Computed values

## Mn₆FeIr (No. 123)
r2SCAN results
imaginary part of the interband dielectric function at 0.5 eV: 29
imaginary part of the interband dielectric function at 0.75 eV: 27
imaginary part of the interband dielectric function at 1 eV: 29
imaginary part of the interband dielectric function at 1.25 eV: 34
imaginary part of the interband dielectric function at 1.5 eV: 37
imaginary part of the interband dielectric function at 2 eV: 30

## Pd₅B (No. 8)
r2SCAN results
imaginary part of the interband dielectric function at 0.5 eV: 88
imaginary part of the interband dielectric function at 0.75 eV: 65
imaginary part of the interband dielectric function at 1 eV: 48
imaginary part of the interband dielectric function at 1.25 eV: 34
imaginary part of the interband dielectric function at 1.5 eV: 29
imaginary part of the interband dielectric function at 2 eV: 18

## Y₃SbAs₂ (No. 164)
r²SCAN+rVV10 results
imaginary part of the interband dielectric function at 0.5 eV: 4.1
imaginary part of the interband dielectric function at 0.75 eV: 3.4
imaginary part of the interband dielectric function at 1 eV: 7.9
imaginary part of the interband dielectric function at 1.25 eV: 12
imaginary part of the interband dielectric function at 1.5 eV: 11
imaginary part of the interband dielectric function at 2 eV: 11

## TiW₃ (No. 123)
r2SCAN results
imaginary part of the interband dielectric function at 0.5 eV: 55
imaginary part of the interband dielectric function at 0.75 eV: 35
imaginary part of the interband dielectric function at 1 eV: 25
imaginary part of the interband dielectric function at 1.25 eV: 23
imaginary part of the interband dielectric function at 1.5 eV: 23
imaginary part of the interband dielectric function at 2 eV: 24